Calculated properties

At the r²SCAN level, AgCu4Li5 (Cmmm, #65) (ε = -2.25% along [100], all other strain components zero) shows a calculated electronic band gap of 0.00 eV.
At the optB88-vdW level, AgBSeTe (I212121, #24) (remark: doubtful: it includes the strain energy of another functional's geometry) shows a ΔE_mix vs. I-42d AgBSe2 and I-42d AgBTe2 of 5.147 meV per atom.
At the HSE level, FeOsRhGe (F-43m) shows a density of states N(E) averaged over approximately EF ± 0.2 eV of 0.356 states/eV per atom, a near-EF spin polarization of -19.51 %, a Hill-averaged shear modulus GH of 84.58 GPa, a Young's modulus E in the Hill approximation of 227.5 GPa, a second-order elastic constant C11 of 318.3 GPa and a second-order elastic constant C12 of 208.2 GPa.
According to GGA-PBEsol, O8SnSrV2 (P-3m1, #164) (biaxially strained by -4.5% in the (11-20) plane) (remark: without LO-TO splitting) has a maximum zone-center phonon frequency (no LO-TO splitting) of 980 1/cm.